Computed values

ωB97M-V//ωB97X-D3(BJ) run on gas-phase dissociation iPr-amd⁻ → (CH3)2CHNCNCH(CH3)2⁻ + CH3, parent molecule: the neutral radical of the N,N'-diisopropylacetamidinato ligand (remark: not checked against measurements) finished: ΔE_diss(0 K) = 3.44 eV
ωB97M-V//ωB97X-D3(BJ) run on gas-phase fragmentation of precursor ion [C₂H₃Cl]⁻ (a loose complex) to product ion [C₂H₃]⁻ by neutral loss of Cl, parent molecule: chloroethylene (remark: not checked against measurements; the ion is at best metastable) finished: ΔE_diss(0 K) = 3.24 eV
ωB97M-V//ωB97X-D3(BJ) run on gas-phase reaction Rh(O)H₂⁻ → RhH₂ + O⁻ (remark: not checked against measurements; unsure, as CCSD(T) disagrees) finished: ΔE_diss(0 K) = 3.82 eV
ωB97M-V//ωB97X-D3(BJ) run on the gas-phase dissociation CHF=CF⁻ → C2F2 + H⁻, parent molecule: 1,2-difluorovinyl radical (remark: not checked against measurements) finished: ΔE_diss(0 K) = 3.99 eV
ωB97M-V//ωB97X-D3(BJ) run on F loss from VOF⁺ to give VO⁺ in the gas phase (remark: not checked against measurements) finished: ΔE_diss(0 K) = 4.11 eV
ωB97M-V//ωB97X-D3(BJ) run on reaction GeH₂Cl₂⁺(g) → GeHCl₂(g) + H⁺(g) (remark: not checked against measurements) finished: ΔE_diss(0 K) = 5.93 eV
ωB97M-V//ωB97X-D3(BJ) run on Cl loss from RuFCl⁺ to give RuF⁺ in the gas phase (remark: not checked against measurements) finished: ΔE_diss(0 K) = 2.32 eV
ωB97M-V//ωB97X-D3(BJ) run on removal of one neutral OH fragment from the free YO(OH)⁻ ion to leave YO⁻ (remark: not checked against measurements) finished: ΔE_diss(0 K) = 4.27 eV
ωB97M-V//ωB97X-D3(BJ) run on gas-phase dissociation MoCpF2⁻ → MoCpF⁻ + F (remark: not checked against measurements) finished: ΔE_diss(0 K) = 5.61 eV
ωB97M-V//ωB97X-D3(BJ) run on gas-phase I atom loss from TiI⁺ to form Ti⁺ (remark: not checked against measurements; unsure, as CCSD(T) disagrees; includes a large, rough spin-orbit shift) finished: ΔE_diss(0 K) = 2.62 eV
ωB97M-V//ωB97X-D3(BJ) run on the gas-phase dissociation TaBr5⁺ (rearranged) → TaBr4 + Br⁺ (remark: not checked against measurements) finished: ΔE_diss(0 K) = 5.02 eV
ωB97M-V//ωB97X-D3(BJ) run on the gas-phase dissociation AsH2(SMe)⁻ → AsH(SMe) + H⁻ (remark: not checked against measurements) finished: ΔE_diss(0 K) = 2.14 eV
ωB97M-V//ωB97X-D3(BJ) run on gas-phase dissociation Mg(OH)(OEt)⁻ → Mg(OEt) + OH⁻ (remark: not checked against measurements) finished: ΔE_diss(0 K) = 3.20 eV
ωB97M-V//ωB97X-D3(BJ) run on gas-phase dissociation IF7⁺ (in loosely held pieces) → IF6 + F⁺ (remark: not checked against measurements) finished: ΔE_diss(0 K) = 7.04 eV
ωB97M-V//ωB97X-D3(BJ) run on gas-phase dissociation InMe(NEt2)⁻ → InMe⁻ + NEt2 (remark: not checked against measurements) finished: ΔE_diss(0 K) = 2.53 eV
ωB97M-V//ωB97X-D3(BJ) run on the gas-phase dissociation Co(C2Me2)(CO)(NO)⁺ → Co(CO)(NO) + MeC≡CMe⁺, C2Me2: 2-butyne (remark: not checked against measurements; spin-contaminated) finished: ΔE_diss(0 K) = 3.86 eV
ωB97M-V//ωB97X-D3(BJ) run on gas-phase dissociation nBu⁻ → C2H5⁻ + C2H4, parent molecule: butyl radical (remark: not checked against measurements; the ion is at best metastable) finished: ΔE_diss(0 K) = 1.15 eV
ωB97M-V//ωB97X-D3(BJ) run on gas-phase dissociation ZrMeF3⁻ → ZrMeF2 + F⁻ (remark: not checked against measurements) finished: ΔE_diss(0 K) = 3.86 eV
ωB97M-V//ωB97X-D3(BJ) run on reaction RuClBr₂⁺(g) → RuClBr(g) + Br⁺(g) (remark: not checked against measurements; a ground state's spin is unsure) finished: ΔE_diss(0 K) = 4.04 eV
ωB97M-V//ωB97X-D3(BJ) run on the gas-phase dissociation Mo(EtCp)(CO)⁺ → Mo(CO) + EtCp⁺ (remark: not checked against measurements; a ground state's spin is unsure) finished: ΔE_diss(0 K) = 5.90 eV
ωB97M-V//ωB97X-D3(BJ) run on gas-phase reaction WF₅(NCO)⁻ → WF₄(NCO)⁻ + F (remark: not checked against measurements) finished: ΔE_diss(0 K) = 5.46 eV
ωB97M-V//ωB97X-D3(BJ) run on the gas-phase dissociation SiCl2I⁺ → SiClI⁺ + Cl (remark: not checked against measurements) finished: ΔE_diss(0 K) = 4.39 eV
ωB97M-V//ωB97X-D3(BJ) run on gas-phase dissociation MoMeF5⁻ → MoMeF4 + F⁻ (remark: not checked against measurements) finished: ΔE_diss(0 K) = 3.46 eV
ωB97M-V//ωB97X-D3(BJ) run on gas-phase reaction SbFBr₂⁻ → SbBr₂⁻ + F (remark: not checked against measurements; a ground state's spin is unsure) finished: ΔE_diss(0 K) = 4.46 eV
ωB97M-V//ωB97X-D3(BJ) run on gas-phase dissociation IrCp(CO)2⁻ → Ir(CO)2⁻ + Cp (remark: not checked against measurements; far from the other functionals) finished: ΔE_diss(0 K) = 2.47 eV
ωB97M-V//ωB97X-D3(BJ) run on the gas-phase dissociation Ru(acac)(CO)2⁺ → Ru(acac)(CO)⁺ + CO, acac: acetylacetonato (remark: not checked against measurements; far from the other functionals) finished: ΔE_diss(0 K) = 1.73 eV
ωB97M-V//ωB97X-D3(BJ) run on gas-phase dissociation IrCp(cod)⁻ → Ir(cod)⁻ + Cp, cod: 1,5-cyclooctadiene (remark: not checked against measurements; the ion is at best metastable) finished: ΔE_diss(0 K) = 3.93 eV
ωB97M-V//ωB97X-D3(BJ) run on the gas-phase dissociation MoMeCl⁺ → MoCl + CH3⁺ (remark: not checked against measurements) finished: ΔE_diss(0 K) = 4.08 eV
ωB97M-V//ωB97X-D3(BJ) run on gas-phase dissociation BF3(OH2)⁺ (in loosely held pieces) → BF3 + H2O⁺ (remark: not checked against measurements) finished: ΔE_diss(0 K) = 0.68 eV
ωB97M-V//ωB97X-D3(BJ) run on Cl⁻ + BCl₂(AsH₃) dissociation channel of the weakly bound gas-phase adduct BCl₃(AsH₃)⁻ (remark: not checked against measurements) finished: ΔE_diss(0 K) = 3.01 eV
ωB97M-V//ωB97X-D3(BJ) run on gas-phase dissociation S(OMe)2⁻ → S(OMe) + OCH3⁻ (remark: not checked against measurements) finished: ΔE_diss(0 K) = 1.28 eV
ωB97M-V//ωB97X-D3(BJ) run on reaction NbO(NH₂)₃⁺(g) → Nb(NH₂)₃(g) + O⁺(g) (remark: not checked against measurements) finished: ΔE_diss(0 K) = 12.82 eV